Calculated properties

MnAlF5 (Immm) / DFT-HSE06 (remark: doubtful: two programs disagree under PBEsol) / maximum first-shell bond length around fluorine: 2.019 Å
FrAgF5 (C2/m), +1% biaxial strain parallel to (010) / DFT-r2SCAN / maximum first-shell bond length around fluorine: 2.105 Å / relative change in the (010) interplanar spacing: -0.161 %
MgBiSbF12 (P1), +3% biaxial strain parallel to (001) / r2SCAN+D3(BJ) / maximum first-shell bond length around fluorine: 2.071 Å / relative change in the (001) interplanar spacing: -1.919 %
C2F6S (P21/m), at 1 GPa / r2SCAN+D3(BJ) / maximum first-shell bond length around fluorine: 1.569 Å / volumetric strain: -7.273 %
RbKBr2F2 (Cmcm), -1.5% biaxial strain parallel to (100) / DFT-r2SCAN / maximum first-shell bond length around fluorine: 2.848 Å / relative change in the (100) interplanar spacing: 1.036 %
Ca2PF (Pmmn), +2% biaxial strain parallel to (001) / DFT-HSE06 / maximum first-shell bond length around fluorine: 2.469 Å / relative change in the (001) interplanar spacing: -1.643 %
tetrafluoroethylene (C2F4) (P21/c) / HSE06+D3 / maximum first-shell bond length around fluorine: 1.318 Å
SbNS2F6 (C2/m), at 2 gigapascals / r2SCAN+D3(BJ) / maximum first-shell bond length around fluorine: 1.892 Å / volumetric strain: -8.667 %
MoN2F4 (P-1), +1.6% [100] uniaxial strain / r2SCAN+rVV10 / maximum first-shell bond length around fluorine: 2.087 Å / mean ε_trans: -0.514 %
BF2 (P21/c), at 4 gigapascals / r2SCAN+D3(BJ) / maximum first-shell bond length around fluorine: 1.327 Å / volumetric strain: -16.49 %
AgVF6 (C2/m), -1% [010] uniaxial strain / DFT-PBEsol / maximum first-shell bond length around fluorine: 1.794 Å / mean ε_trans: 0.477 %
Ca5B3O9F (Cm), at 6 gigapascals / DFT-r2SCAN / maximum first-shell bond length around fluorine: 2.378 Å / volumetric strain: -5.392 %
K2MgH3F (Immm) / DFT-r2SCAN / maximum first-shell bond length around fluorine: 2.029 Å
LaSeO3F (P-1) / DFT-r2SCAN / maximum first-shell bond length around fluorine: 2.357 Å
EuMnSbF (Pmmn), at 1.5 gigapascals / DFT-PBEsol / maximum first-shell bond length around fluorine: 2.477 Å / volumetric strain: -2.454 %
YLu2F3Br6 (C2/m), +1% [001] uniaxial strain / r2SCAN+D3(BJ) / maximum first-shell bond length around fluorine: 2.155 Å / mean ε_trans: -0.400 %